monoclinic BaCo(SeO3)2 (C2/c, monoclinic); r2SCAN+U; modulus of elasticity in shear: 20.3 GPa; Young's modulus E: 52.6 GPa; Poisson ratio (ν): 0.30; volumetric mass density: 4.52 g/cc; bulk modulus of elasticity: 32.8 GPa; universal anisotropic index: 2.3
La2Ce2O7 (Fd-3m); HSE06; calculated electronic band gap: 4.01 eV
orthorhombic NiPdPtAl (Pmmm, orthorhombic); r2SCAN (remark: metallic, and in good metals electrons carry most of the heat); B/G: 2.36; longitudinal speed of sound: 5.20 km/s; transverse elastic wave velocity vt: 2.71 km/s; mean sound speed: 3.03 km/s; ΘD: 379 K; minimum lattice contribution to the thermal conductivity: 1.0 W/(m·K)
Sr2CdTeO6 (P21/c); r2SCAN; band gap pressure coefficient: 58.0 meV/GPa; calculated band gap volume deformation potential: -7.47 eV; calculated direct band gap deformation potential ∂Eg,dir/∂ln V: -6.78 eV; bulk modulus of elasticity: 129 GPa
tetragonal LaCu8Zn4 (I4/mmm, tetragonal); r2SCAN; minimum Zn–Zn interatomic distance: 2.42 Å; minimum Cu–Cu interatomic distance: 2.46 Å; Cu–Zn nearest-neighbor distance: 2.49 Å; La–Cu nearest-neighbor distance: 3.13 Å
cubic ScRhPdBi (F-43m, cubic); r2SCAN; Im ε_inter at ħω = 0.5 eV: 32; Im ε_inter at ħω = 0.75 eV: 14; Im ε_inter at ħω = 1 eV: 8.9; Im ε_inter at ħω = 1.25 eV: 15; Im ε_inter at ħω = 1.5 eV: 26; Im ε_inter at ħω = 2 eV: 12
monoclinic MgRh2Pt8 (C2/m, monoclinic); r2SCAN; magnetic polarization J: 0.11 T; spin polarization at EF: 11 %
tetragonal Sr2Pd4AsP3 (P-4m2, tetragonal); r2SCAN; reflectance trough wavelength: 400 nm; reflectance at the dip: 18 %
tetragonal Nb4VMn5 (P4/mmm, tetragonal); r2SCAN; N_4d(EF) of Nb in states/(eV·Nb atom): 0.48; N_3d(EF) of V in states/(eV·V atom): 0.33; N_3d(EF) of Mn in states/(eV·Mn atom): 0.51
UGeSe4 (P2/m); r2SCAN+rVV10 shifted to the HSE06 gap; refractive index (589 nm, nearly ⊥ ab plane): 4.02; refractive index at 589 nm for light polarized at 5° to a: 3.13; index of refraction along b at a wavelength of 589 nm: 3.78
tetragonal SrGaAl3 (I4mm, tetragonal); r2SCAN; intensity reflection coefficient at 450 nm: 64 %; intensity reflection coefficient at 550 nm: 58 %; intensity reflection coefficient at 633 nm: 57 %; intensity reflection coefficient at 650 nm: 55 %
tetragonal MgHf6In (P4/mmm, tetragonal); r2SCAN; electric field gradient Vzz at Mg: -0.13 ×10²¹ V/m²; EFG asymmetry parameter η at the Mg site: 0.00; Mg quadrupolar coupling constant CQ (absolute value): 0.643 MHz; max. NQR freq. (Mg): 0.193 MHz; electric field gradient Vzz at In: 1.10 ×10²¹ V/m²; EFG asymmetry parameter η at the In site: 0.00
Mg16GaAl12 (R3m); r2SCAN; 4s-projected electron count per Ga site in the occupied bands: 1.5; DOS-weighted average of E − EF over occupied Ga 4s states: -5.37 eV; 4p-projected electron count per Ga site in the occupied bands: 2.4; DOS-weighted average of E − EF over occupied Ga 4p states: -3.51 eV; 3p-projected electron count per Al site in the occupied bands: 3.0; DOS-weighted average of E − EF over occupied Al 3p states: -3.30 eV
orthorhombic Ti2Co2Ni (Cmcm, orthorhombic); r2SCAN; Ni atomic magnetic moment μ(Ni): -0.04 μ_B
cubic CrSbTe (P213, cubic); r2SCAN; B/G: 1.42; longitudinal speed of sound: 4.33 km/s; transverse elastic wave velocity vt: 2.61 km/s; mean sound speed: 2.89 km/s; ΘD: 295 K; minimum lattice contribution to the thermal conductivity: 0.63 W/(m·K)
monoclinic La2PdCu (P21/m, monoclinic); r2SCAN; Im ε_inter at ħω = 0.5 eV: 57; Im ε_inter at ħω = 0.75 eV: 41; Im ε_inter at ħω = 1 eV: 31; Im ε_inter at ħω = 1.25 eV: 26; Im ε_inter at ħω = 1.5 eV: 18; Im ε_inter at ħω = 2 eV: 12
monoclinic C15H9NO3 (P21, monoclinic); HSE06; calculated electronic band gap: 2.68 eV
monoclinic C19H13Br2N3O2 (C2/c, monoclinic); r2SCAN+rVV10; electron density-of-states effective mass: 9.0 mₑ; 300 K effective density of conduction-band states NC: 6.8e+20 cm⁻³; energy difference between the first and second conduction bands: 0.00 eV; hole effective mass: 6.1 mₑ; hole DOS mass mdh: 7.6 mₑ; effective density of states for holes at T = 300 K: 5.3e+20 cm⁻³
monoclinic La4CoPt (C2/c, monoclinic); r2SCAN; 5d-projected electron count per La site in the occupied bands: 2.2; DOS-weighted average of E − EF over occupied La 5d states: -1.66 eV; 4f-projected electron count per La site in the occupied bands: 0.2; DOS-weighted average of E − EF over occupied La 4f states: -1.70 eV; 3d-projected electron count per Co site in the occupied bands: 7.9; DOS-weighted average of E − EF over occupied Co 3d states: -1.84 eV
monoclinic LiCo2P3O10 (P21/m, monoclinic); r2SCAN+U; Curie–Weiss temperature: 2.2 K
orthorhombic ordered Mg1.5Zn1.5Ag (Pmmm, orthorhombic); r2SCAN; DOS at EF: 0.24 per eV per atom
Co5Ni (P-62m); r2SCAN; real part of the dielectric function at 633 nm: -8.2; imaginary relative permittivity (2nk) at 633 nm: 37
tetragonal SrAl4Sb2O12 (I4/m, tetragonal); HSE06; calculated electronic band gap: 5.30 eV
tetragonal Co4NiRhIr2 (P4/mmm, tetragonal); r2SCAN; abs(m_spin) on Co (SOC): 2.20 μ_B; abs(m_spin) on Ni (SOC): 0.86 μ_B; abs(m_spin) on Rh (SOC): 0.84 μ_B; abs(m_spin) on Ir (SOC): 0.85 μ_B; net spin moment μS from a spin-orbit calculation: 11.72 μB per formula unit
hexagonal Na6MnTe4 (P63mc, hexagonal); r2SCAN+rVV10; in-plane (ab) electron effective mass: 0.41 mₑ; electron effective mass along [001]: 0.35 mₑ
hexagonal Zr2ZnAl3 (P63/mmc, hexagonal); r2SCAN; real part of the dielectric function at 633 nm: 4.4; imaginary relative permittivity (2nk) at 633 nm: 24
Ni5GaSi (P4/mmm); r2SCAN; 3p-projected electron count per Si site in the occupied bands: 3.2; DOS-weighted average of E − EF over occupied Si 3p states: -4.18 eV
tetragonal Pt6AlGe (I-42m, tetragonal); r2SCAN; average Bader charge of Pt: -0.52 e; average Bader charge of Al: 2.19 e; average Bader charge of Ge: 0.93 e
cubic Mg3TiIr2 (Fd-3m, cubic); r2SCAN; electric field gradient Vzz at Mg: -3.02 ×10²¹ V/m²; EFG asymmetry parameter η at the Mg site: 0.62; Mg quadrupolar coupling constant CQ (absolute value): 14.5 MHz; max. NQR freq. (Mg): 4.09 MHz; electric field gradient Vzz at Ti: -3.30 ×10²¹ V/m²; EFG asymmetry parameter η at the Ti site: 0.00
tetragonal TaNi5Zn2 (I4/mmm, tetragonal); r2SCAN; plasma energy ħω_p: 3.13 eV; Fermi-surface rms average of vF: 3.79 ×10⁵ m/s; interconnect figure of merit ρλ: 20.2 ×10⁻¹⁶ Ω m²; minimum plasma frequency: 2.73 eV; Drude plasma energy (maximum over directions): 3.31 eV; ρ × λ (best axis): 17.4 ×10⁻¹⁶ Ω m²
monoclinic BaAl2 (C2/m, monoclinic); r2SCAN; Im ε_inter at ħω = 0.5 eV: 25; Im ε_inter at ħω = 0.75 eV: 19; Im ε_inter at ħω = 1 eV: 16; Im ε_inter at ħω = 1.25 eV: 18; Im ε_inter at ħω = 1.5 eV: 19; Im ε_inter at ħω = 2 eV: 16
monoclinic Sr2LaNpP4 (P2/m, monoclinic); r2SCAN+rVV10; magnetic moment: 0.00 μB/atom